Computed values

According to HSE06-D3(BJ)//r2SCAN+rVV10 with a CCSD(T) cluster correction, the etch step (*O)2SiF2 + HF(g) + H2O(g) → (*O)SiF3 + *OH + H2O(g) (HF breaking the Si-O back bond, with H2O as the proton's relay; once the site has reacted with 1 HF) on low quartz SiO2(10-10) with 7.6 vicinal silanols per square nanometre (lateral cell size: 1.31 nm²) (remark: not checked against measurements; a better way to the gas may need less) has a desorption energy of the gas-phase product of -0.03 eV.